First-principles data

| formula | symmetry | case | theory | remark | result |
|---|---|---|---|---|---|
| TiTa3Nb2C3 | P3m1 | - | optB88-vdW | - | density of states within about 0.4 eV of the Fermi level 0.526 states/eV per atom |
| h-GaTe | - | tellurium-site silicon, doped with 25% silicon | r2SCAN+D3(BJ) | - | mean distance from the doped site to its 3 nearest neighbours 2.382 Å; change in volume per atom -8.663 % |
| AgCu3 | C2/m, No. 12 | - | r²SCAN | - | calculated band gap 0.0 eV |
| Ca3Sn(10-10) | P63/m, No. 176 | film 12.4 angstroms in thickness | r²SCAN | - | density of states within about 0.2 eV of the Fermi level 0.393 states/eV per atom |
| NiPd3Se8 | C2/m, No. 12 | selenium-site chlorine (site 2 of 3), 1 out of 24 | HSE06+D3(BJ) | - | density of states within about 0.4 eV of the Fermi level 0.312 states/eV per atom |
| NbSn2(100) | I4/mmm, No. 139 | film 5.4 angstroms in thickness | r²SCAN | - | work function 4.5 eV |
| Cu2Ni3Ru2(11-20) | R3m, No. 160 | film 3.9 angstroms in thickness | GGA-PBEsol | - | density of states within about 0.2 eV of the Fermi level 1.339 states/eV per atom; spin polarisation near the Fermi level -32.26 %; largest spin moment on one atom 0.674 μB |
| Ga2LaSc | P4/mmm, No. 123 | - | HSE06 | - | energy of formation -0.6 eV per atom |
| Sr2PdNiAs4 | Amm2 | - | vdW-DF3-opt2 | - | density of states within about 0.2 eV of the Fermi level 0.372 states/eV per atom |
| Ca2Ga4InPt3 | P-4m2, No. 115 | neutral antisite platinum on the gallium sublattice (site 1 of 3), 30 atoms per supercell | HISS | - | density of states within about 0.4 eV of the Fermi level 0.353 states/eV per atom |
| Cu2Hf3Rh | P4/mmm, No. 123 | - | PET-OMAD-S (machine-learned potential) | - | energy of formation -0.4 eV per atom |
| SrCu2In5 | C2/m | (010) surface, 7.8 Å film | MACE-MPA-0 (machine-learned potential) | - | surface energy 0.6 J/m² |
| Ag2CaMg4 | P42/mnm, No. 136 | - | HSE06 | - | density of states within about 0.4 eV of the Fermi level 0.312 states/eV per atom |
| Mn2O8WZr | Cmmm, No. 65 | - | SevenNet-0 (machine-learned potential) | not the ground state | bulk modulus 142 GPa |
| AuSr2 | Pnnm, No. 58 | - | SevenNet-l3i5 (machine-learned potential) | - | energy of formation -0.6 eV per atom |
| Cd3Se3TeZn(010) | Cm, No. 8 | film 8.6 angstroms in thickness | r2SCAN+rVV10 | - | electron affinity 4.0 eV |